With r2SCAN+rVV10, we obtain for SrSbBr (space group C2/m) a ρ of 5.32 g/cm^3, a formation energy ΔE<sub>cp</sub> relative to the most competing phases of -34 meV/atom, an atomization energy per atom of 3.73 eV per atom and a N(E<sub>F</sub>) of 0.01 per eV per atom.

Calculations on ordered Mg<sub>0.75</sub>Hg<sub>0.25</sub>Te (space group P-43m) with r2SCAN+rVV10 yield a V/N of 33.7 Å³/atom.